formula & space group & system & theory & remark & formation energy [eV] \\
\hline
Sr4Pd5Zn3 & P-6m2, no. 187 & neutral argon in an interstitial position (Ar_i), 36-atom cell, chemical potentials of the pure elements & r2SCAN+SOC & doubtful: it includes the strain energy of another functional's geometry & 2.88 \\
Ta4V3 & P6/mmm, no. 191 & neutral vanadium on the tantalum site (14-fold site), 28-atom simulation cell, V-rich chemical potentials & HSE06 hybrid DFT & doubtful: it includes the strain energy of another functional's geometry & 0.12 \\
CaZnSbH & P3m1 & neutral Sb vacancy, 36-atom cell, from the pure elements & PET-OMAD-S (machine-learned potential) & - & 2.00 \\
BeGePAs & I2_12_12_1, no. 24 & neutral beryllium on the arsenic site (Be_As), 64-atom cell, chemical potentials of the pure elements & DFT (PBEsol) & - & 2.86 \\
W2GaSi3 & P4mm, no. 99 & neutral tungsten-site vacancy (V_W) (next to 4 Ga and 6 Si), 24-atom cell, chemical potentials of the pure elements & PET-MAD-S 1.6 (machine-learned potential) & - & 2.89 \\
Nb2Pt3S8Se2 & P-3m1, no. 164 & neutral platinum-site vacancy (V_Pt) (next to 6 Se), 45-atom cell, chemical potentials of the pure elements & SevenNet-0 (machine-learned potential) & doubtful: it includes the strain energy of another functional's geometry & 2.25 \\
In8N5As3 & P3m1, no. 156 & neutral indium-site vacancy (V_In) (site 4 of 8), 48-atom cell, chemical potentials of the pure elements & PBEsol+D3(BJ) & doubtful: it includes the strain energy of another functional's geometry & -0.21 \\
CoNi3Si8 & Fmmm, no. 69 & neutral silicon on the nickel site (Si_Ni) (site 1 of 2), 24-atom cell, chemical potentials of the pure elements & PET-OMat-S (machine-learned potential) & - & 3.55 \\
MnPd5As & P4/mmm, no. 123 & neutral palladium-site vacancy (V_Pd) (11-fold site), 28-atom cell, chemical potentials of the pure elements & HSE06 hybrid DFT & doubtful: it includes the strain energy of another functional's geometry & 1.62 \\
SrPtZn & P4/nmm, no. 129 & neutral strontium-site vacancy (V_Sr), 24-atom cell, chemical potentials of the pure elements & HSE06 hybrid DFT & doubtful: it includes the strain energy of another functional's geometry & 2.62 \\
Hg6SeTe5 & Pm, no. 6 & neutral hydrogen in an interstitial position (H_i), 24-atom cell, chemical potentials of the pure elements & PET-MAD-S 1.6 (machine-learned potential) & - & 0.57 \\
YSc3Cu4 & P4/mmm & neutral Y-on-Sc antisite (site 1 of 3), 32-atom cell, from the pure elements & DFT (PBEsol) & - & 0.29 \\
Nb2PtPd9 & P4/mmm, no. 123 & neutral platinum on the palladium site (Pt_Pd) (site 3 of 4), 24-atom cell, chemical potentials of the pure elements & HSE06 hybrid DFT & doubtful: it includes the strain energy of another functional's geometry & -0.36 \\
Mg4Ag3Sn & R-3m, no. 166 & neutral magnesium on the tin site (Mg_Sn), 32-atom cell, chemical potentials of the pure elements & TM & doubtful: it includes the strain energy of another functional's geometry & 0.52 \\
Sc8Se & P-62m, no. 189 & neutral scandium-site vacancy (V_Sc) (12-fold site), 27-atom simulation cell, Se-rich chemical potentials & r2SCAN meta-GGA & - & 1.47 \\
K2BaThS4 & P2/m, no. 10 & neutral barium-site vacancy (V_Ba), 32-atom cell, chemical potentials of the pure elements & PET-OMat-S+D3(BJ) (machine-learned potential) & - & 7.31 \\